DFT results

ωB97M-V//ωB97X-D3(BJ) run on dissociation of gas-phase InCl2Br⁺ into InCl2⁺ and Br (remark: not checked against measurements) finished: dissociation energy at 0 K = 0.63 eV
ωB97M-V//ωB97X-D3(BJ) run on dissociation of gas-phase HfCl3I⁺ into HfCl2I⁺ and Cl (remark: not checked against measurements) finished: dissociation energy at 0 K = 3.01 eV
ωB97M-V//ωB97X-D3(BJ) run on the gas-phase dissociation Hacac⁺ → CH3C(CH)OH⁺ (rearranged) + CH3CO, parent molecule: acetylacetone (enol) (remark: not checked against measurements) finished: dissociation energy at 0 K = 3.04 eV
ωB97M-V//ωB97X-D3(BJ) run on gas-phase SiH3O elimination from Zn(OSiH3)⁺ leaving bare Zn⁺ (remark: not checked against measurements; the ion is at best metastable) finished: dissociation energy at 0 K = 2.69 eV
ωB97M-V//ωB97X-D3(BJ) run on anion dissociation (WCl4Br⁻ → WCl4 + Br⁻, gas phase) (remark: not checked against measurements) finished: dissociation energy at 0 K = 2.33 eV
ωB97M-V//ωB97X-D3(BJ) run on dissociation of gas-phase RuCl2(OH)⁺ into RuCl(OH)⁺ and Cl (remark: not checked against measurements) finished: dissociation energy at 0 K = 2.49 eV
ωB97M-V//ωB97X-D3(BJ) run on gas-phase dissociation SiF3(NHMe)⁻ → SiF3 + NHMe⁻ (remark: not checked against measurements; the ion is at best metastable; a dipole-bound anion wouldn't show in this basis) finished: dissociation energy at 0 K = 3.63 eV
ωB97M-V//ωB97X-D3(BJ) run on dissociation of gas-phase TaF3Cl⁺ into TaF3⁺ and Cl (remark: not checked against measurements) finished: dissociation energy at 0 K = 4.82 eV
ωB97M-V//ωB97X-D3(BJ) run on the gas-phase dissociation AlCl2(dmae)⁻ → AlCl(dmae) + Cl⁻, dmae: 2-dimethylaminoethoxo (remark: not checked against measurements; the ion is at best metastable; a dipole-bound anion wouldn't show in this basis) finished: dissociation energy at 0 K = 1.42 eV
ωB97M-V//ωB97X-D3(BJ) run on the gas-phase dissociation SiCl2(NMe2)⁻ → SiCl(NMe2) + Cl⁻ (remark: not checked against measurements) finished: dissociation energy at 0 K = 1.38 eV
ωB97M-V//ωB97X-D3(BJ) run on gas-phase dissociation Ga(NH3)⁻ (in loosely held pieces) → Ga⁻ + NH3 (remark: not checked against measurements; an atom's spin-orbit lowering may be too small) finished: dissociation energy at 0 K = 0.18 eV
ωB97M-V//ωB97X-D3(BJ) run on dissociation of MgI2⁻ into MgI⁻ and I in the gas phase (remark: not checked against measurements) finished: dissociation energy at 0 K = 2.77 eV
ωB97M-V//ωB97X-D3(BJ) run on gas-phase dissociation Cu(nacnac)(NH3)⁺ → Cu(NH3) + nacnac⁺ (rearranged), nacnac: N,N'-dimethyl-2,4-pentanediiminato (remark: not checked against measurements) finished: dissociation energy at 0 K = 2.16 eV
ωB97M-V//ωB97X-D3(BJ) run on neutral loss of Br from rearranged gaseous SnOBr⁺ yielding the fragment ion SnO⁺ (remark: not checked against measurements) finished: dissociation energy at 0 K = 2.57 eV
ωB97M-V//ωB97X-D3(BJ) run on gas-phase dissociation SiH2(NHtBu)2⁺ → SiH2(NHtBu)⁺ + NHtBu (remark: not checked against measurements) finished: dissociation energy at 0 K = 2.50 eV
ωB97M-V//ωB97X-D3(BJ) run on the gas-phase dissociation InMe(NMe2)⁻ → In(NMe2) + CH3⁻ (remark: not checked against measurements) finished: dissociation energy at 0 K = 2.39 eV
ωB97M-V//ωB97X-D3(BJ) run on gas-phase dissociation SiF(NMe2)3⁺ → Si(NMe2)3 + F⁺ (remark: not checked against measurements) finished: dissociation energy at 0 K = 16.90 eV
ωB97M-V//ωB97X-D3(BJ) run on gas-phase dissociation TeCl(OiPr)⁻ → TeCl⁻ + OiPr (remark: not checked against measurements) finished: dissociation energy at 0 K = 1.91 eV
ωB97M-V//ωB97X-D3(BJ) run on the gas-phase dissociation Ru(CO)4(N2)⁺ → Ru(CO)3(N2) + CO⁺ (remark: not checked against measurements; far from the other functionals) finished: dissociation energy at 0 K = 8.22 eV
ωB97M-V//ωB97X-D3(BJ) run on the gas-phase dissociation Rh(allyl)⁻ → Rh + allyl⁻ (remark: not checked against measurements; a ground state's spin is unsure; an atom's spin-orbit lowering may be too small; more diffuse functions might bind the anion more) finished: dissociation energy at 0 K = 2.67 eV
ωB97M-V//ωB97X-D3(BJ) run on gas-phase dissociation HfCpCl3⁺ → HfCl3⁺ + Cp (remark: not checked against measurements) finished: dissociation energy at 0 K = 3.01 eV
ωB97M-V//ωB97X-D3(BJ) run on gas-phase dissociation Mn(iPr-amd)⁺ → Mn⁺ + iPr-amd, iPr-amd: N,N'-diisopropylacetamidinato (remark: not checked against measurements) finished: dissociation energy at 0 K = 4.39 eV
ωB97M-V//ωB97X-D3(BJ) run on C2H4 elimination from gaseous Ni(C2H4)(CO)3⁺ yielding Ni(CO)3⁺ (remark: not checked against measurements; far from the other functionals; the double hybrid and the other functionals disagree) finished: dissociation energy at 0 K = 1.02 eV
ωB97M-V//ωB97X-D3(BJ) run on the gas-phase dissociation Si(CF3)F⁻ → SiF + CF3⁻ (remark: not checked against measurements) finished: dissociation energy at 0 K = 2.57 eV